Calculated properties

* Nb3Ir [Pm-3n], point defect Rh_Nb, sublattice concentration 1/24: HSE (remark: doubtful: it includes the strain energy of another functional's geometry) substitutional energy 0.2 eV
* NpPd2Ge2 [I4/mmm], (100) face, t_film = 6.2 Å: PET-OMat-S (machine-learned potential) γ_surf 1.2 J m-2
* VAu3 [P63/mmc], (0001) face, t_film = 6.9 Å: MS-PBEl (remark: not the ground state) N(E) within ~0.2 eV of E_F 0.791 states/eV per atom, spin polarization near the Fermi level 53.61 %, largest on-site spin moment 2.583 μ_B
* MgVN2 [R-3m], (10-10) face, t_film = 6.7 Å: mBEEF (remark: doubtful: it includes the strain energy of another functional's geometry) γ_surf 2.4 J m-2
* MoSi2-type Au2Al, (101) face, t_film = 15.6 Å: r²SCAN (remark: doubtful) slab thickness between the outermost nuclei 14.21 Å
* FePd4Co4 [C2/m]: GGA-PBEsol N(E) within ~0.4 eV of E_F 0.967 states/eV per atom, spin polarization near the Fermi level -68.77 %, largest on-site spin moment 3.059 μ_B
* MgSnAt4, point defect V_At^{0} (next to 1 Mg and 2 Sn) in a sheet, periodic cell with 36 atoms: HISS ionization potential (IP) 5.1 eV
* BaIrGa2 [R-3m], (11-20) face, t_film = 4.3 Å: HSE work function Φ 2.6 eV
* AgSnMnTe3, slab model of the (001) surface, with a thickness of about 9 Å, orientation given in the ordered crystal's own axes: GGA-PBEsol cell parameter a 4.056 Å, b 7.963 Å, mean nearest-neighbour (NN) spacing 2.797 Å, geometric thickness (center to center of the outermost atoms) 7.587 Å
* KN3 [R-3m], (10-10) face, t_film = 10.7 Å: N12-SX calculated energy band gap 2.6 eV
* NaCuC2 [P4/mmm]: GGA-PBEsol volume per atom 17 Å^3/atom
* TiNbZn4 [F-43m], point defect B_i^{0}, 24-atom supercell, referenced to the pure elements: PET-OMAD-S (machine-learned potential) energy of formation 1.3 eV
* La4Pd2Sn5 [C2/m]: PET-OMAD-S (machine-learned potential) polycrystalline shear modulus in the Voigt-Reuss-Hill approximation 30.65 GPa, polycrystalline Young's modulus (Hill) 79.59 GPa, ν_H 0.298, longitudinal wave speed c_L in a polycrystal 3.699 km/s, shear sound speed (polycrystalline) 1.983 km/s, Debye temperature Θ_D from the average sound velocity 221.5 K
* CaY2O4 [Cmcm], V substituting for Y, 1 in 8: r²SCAN+D3(BJ) total spin magnetic moment of the cell 2 μ_B, largest on-site spin moment 1.599 μ_B
* ordered Sn1.5Ge2.5C [Imm2]: r²SCAN N(E) within ~0.2 eV of E_F 0.154 states/eV per atom
* Ge7S2Se2Te3 [Cm], point defect Sb_Ge (site 6 of 7), sublattice concentration 1/28: r²SCAN cell parameter a 7.792 Å, b 4.037 Å, c-axis lattice parameter 22.82 Å, average bond length at the dopant site (6 nearest neighbors) 3.073 Å, relative variation of the volume per atom 1.055 %